First-principles data

Compound; Case; Theory; Remark; Result
polar o-Hf0.5Zr0.5O2 with 6.25% of the cations replaced by Ga and 1.56% of the O sites left vacant as compensation; ε = -3% (biaxial), (001) film, Hf15Zr15Ga2O63 SQS supercell, uniform P reversal, oxygen moving across the cation planes via a Pbcm structure; DFT (LDA); not checked against measurements; "switching barrier 100.2 meV per formula unit; energy of the reversed state relative to the start, with the dopants left in place 9.9 meV per formula unit; spontaneous polarization (half the charge switched along c) 70.8 μC/cm²"
ZrO2:(La,F) in the polar Pca2₁ phase, 12.5% cation-site La and 6.25% anion-site F; zero stress, single Zr28La4O60F4 SQS, lowest-energy unconstrained switching path found, 32 f.u. reversed; HSE06 on r2SCAN+rVV10 geometries; not checked against measurements; switching barrier 37.4 meV per formula unit
polar orthorhombic Hf0.5Zr0.5O2 with Ge substituting for 3.12% of the cations; zero stress, single Zr16Hf15GeO64 SQS, lowest-energy unconstrained switching path found, 32 f.u. reversed; DFT (LDA); not checked against measurements; switching barrier 31.0 meV per formula unit
GaN (wurtzite), Sc content 33.3% of cation sites; (0001) epitaxial film, 0% biaxial strain, alloy modeled by one Ga32Sc16N48 SQS, polarization reversal of 48 formula units along the lowest path found without constraints; DFT (PBEsol); not checked against measurements; switching barrier 81.8 meV per formula unit